Simulation summary

## body-centered cubic Au, substitutional cadmium, 1 in every 32 substituted
PBEsol results
remark: doubtful
density of electronic states g(E) within roughly 0.4 eV on either side of the Fermi level: 0.264 states/eV per atom

## MgO$_2$Zn (space group P3m1), (11$\bar{2}$0) surface plane, film thickness 9.8 Å
LDA results
remark: doubtful: it includes the strain energy of another functional's geometry
specific surface energy: 1.43 J/m^2

## N$_4$Si$_3$, (0001)-oriented film, thickness of about 7 Å, with substitution of the outermost N by Sb
PBEsol results
calculated bandgap energy: 1.51 eV

## L12 PdPt$_3$
PET-OMat-S (machine-learned potential) results
V/N: 15.5 Å³ per atom

## CdCl2-type CdBr2 (space group R-3m), sheet, 2 layers
MS2 results
calculated bandgap energy: 3.66 eV
expt.: bulk CdBr2 (R-3m): band gap 4.47 eV

## MoW (space group Cmmm), (010) surface plane, film thickness 11.1 Å
PBE results
remark: doubtful: it includes the strain energy of another functional's geometry
specific surface energy: 3.01 J/m^2

## Pt2Mo-type VNi2 (space group Immm), (010) surface, 8.8 Å film
PBEsol results
specific surface energy: 3.28 J/m^2

## S$_2$Si (space group Pa$\bar{3}$), (001) surface plane, film thickness 11.4 Å
PBEsol results
remark: doubtful: the cells may differ in a second way, such as a distortion that only some of them made, so their differences needn't come from the stated change
specific surface energy: -0.96 J/m^2

## C$_2$GeSi$_2$Sn (space group Cm)
LAK results
density of electronic states g(E) within roughly 0.4 eV on either side of the Fermi level: 0.031 states/eV per atom

## O$_2$Si (space group P2$_1$), neutral oxygen monovacancy (site 1 of 4), calculated in a cell of 36 atoms
PBEsol results
mean outward NN displacement Δr around the defect: -0.315 Å
maximum displacement of a host atom from its unrelaxed position: 0.854 Å

## S$_3$SeTi$_2$ (space group Cm), isolated sheet, number of layers: 2
r2SCAN results
remark: doubtful
ionization potential (IP): 6.43 eV

## Ag$_3$AuS$_2$ (space group R32), (0001) surface plane, film thickness 8.2 Å
LAK results
ionization potential (IP): 6.19 eV